| compound | space group | theory | remark | result | observed |
|---|---|---|---|---|---|
| magnesium sulfide (MgS) | R3m, rhombohedral | DFT (r2SCAN) | - | clamped-ion dielectric permittivity ε(∞) 3.76; ε_0 − ε_∞ 2.55; refractive index 1.94; birefringence 0.018; reflectivity below the band gap 0.102; α_e 5.19 Å³ per formula unit | MgS (B1, Fm-3m): refractive index 2.271 (at 589 nm); MgS (rock-salt, Fm-3m): electronic permittivity 5.11 |
| copper indium gallium selenide (CuInGa₄Se₈) | P4̄2m, tetragonal | r2SCAN and r2SCAN+rVV10 | - | clamped-ion dielectric permittivity ε(∞) 7.91; ε_0 − ε_∞ 3.22; refractive index 2.81; birefringence 0.040; reflectivity below the band gap 0.226; α_e 56.3 Å³ per formula unit | - |
| lanthanum aluminum oxide (La₃AlO₆) | Cmc2₁, orthorhombic | hybrid DFT (HSE06) | - | clamped-ion dielectric permittivity ε(∞) 3.63; refractive index 1.91; birefringence 0.015; reflectivity below the band gap 0.097; α_e 17.4 Å³ per formula unit | - |
| barium bismuth niobium oxide (Ba₂BiNbO₆) | C2/m, monoclinic | hybrid DFT (HSE06) | - | clamped-ion dielectric permittivity ε(∞) 5.10; refractive index 2.26; birefringence 0.015; reflectivity below the band gap 0.149; α_e 21.7 Å³ per formula unit | - |
| AgBi₂O₃F | P2₁/m, monoclinic | r2SCAN and r2SCAN+rVV10 | - | clamped-ion dielectric permittivity ε(∞) 5.41; ε_0 − ε_∞ 36.7; refractive index 2.33; birefringence 0.251; reflectivity below the band gap 0.159; α_e 15.9 Å³ per formula unit | - |
| magnesium zinc sulfide (MgZnS₂) | P4̄m2, tetragonal | DFT (r2SCAN) | - | clamped-ion dielectric permittivity ε(∞) 4.53; ε_0 − ε_∞ 2.88; refractive index 2.13; birefringence 0.030; reflectivity below the band gap 0.130; α_e 10.9 Å³ per formula unit | - |
| Na₂(H₂SeO₃)(SeO₄)·H₂O | Cmc2₁, orthorhombic | DFT (r2SCAN) | has imaginary modes | clamped-ion dielectric permittivity ε(∞) 2.57; refractive index 1.60; birefringence 0.044; reflectivity below the band gap 0.054; α_e 15.0 Å³ per formula unit; highest polar LO phonon frequency 3777 cm-1 | - |
| cadmium zinc sulfide (CdZn₃S₄) | P4̄3m, cubic | DFT (r2SCAN) | - | clamped-ion dielectric permittivity ε(∞) 5.46; ε_0 − ε_∞ 3.33; refractive index 2.34; birefringence 0.000; reflectivity below the band gap 0.161; α_e 23.9 Å³ per formula unit | - |
| Ca₃Te₂S | P3̄m1, trigonal | r2SCAN and r2SCAN+rVV10 | - | clamped-ion dielectric permittivity ε(∞) 5.62; ε_0 − ε_∞ 5.88; refractive index 2.37; birefringence 0.022; reflectivity below the band gap 0.165; α_e 24.9 Å³ per formula unit | - |
| PdGeS | Pca2₁, orthorhombic | DFT (r2SCAN) | - | clamped-ion dielectric permittivity ε(∞) 22.0; ε_0 − ε_∞ 7.21; refractive index 4.69; birefringence 0.310; reflectivity below the band gap 0.420; α_e 10.8 Å³ per formula unit | - |
| LiGdP₄O₁₂ | C2/c, monoclinic | r2SCAN and HSE06 | - | clamped-ion dielectric permittivity ε(∞) 2.56; ε_0 − ε_∞ 3.66; refractive index 1.60; birefringence 0.016; reflectivity below the band gap 0.053; α_e 18.3 Å³ per formula unit | - |
| magnesium cadmium zinc oxide (Mg₃₀CdZnO₃₂) | P4/mmm, tetragonal | DFT (r2SCAN) | - | clamped-ion dielectric permittivity ε(∞) 3.11; ε_0 − ε_∞ 7.47; refractive index 1.76; birefringence 0.007; reflectivity below the band gap 0.076; α_e 59.7 Å³ per formula unit | - |
| Ca4Al3CrSiBO14 | P1 | hybrid DFT (HSE06) | - | clamped-ion dielectric permittivity ε(∞) 2.96; refractive index 1.72; birefringence 0.016; reflectivity below the band gap 0.070; α_e 27.4 Å³ per formula unit | - |
| lanthanum bismuth fluoride (LaBiF₆) | Amm2, orthorhombic | DFT (r2SCAN) | has imaginary modes | clamped-ion dielectric permittivity ε(∞) 3.04; refractive index 1.74; birefringence 0.075; reflectivity below the band gap 0.074; α_e 10.8 Å³ per formula unit; highest polar LO phonon frequency 460 cm-1 | - |
| ferroelectric PbBi₂Nb₂O₉ | - | DFT (r2SCAN) | - | clamped-ion dielectric permittivity ε(∞) 5.83; ε_0 − ε_∞ 78.8; refractive index 2.41; birefringence 0.060; reflectivity below the band gap 0.172; α_e 29.1 Å³ per formula unit | - |
| La4MgMo2O12 | P-1 | r2SCAN+U and HSE06 | - | clamped-ion dielectric permittivity ε(∞) 4.44; ε_0 − ε_∞ 21.5; refractive index 2.11; birefringence 0.059; reflectivity below the band gap 0.127; α_e 33.1 Å³ per formula unit | - |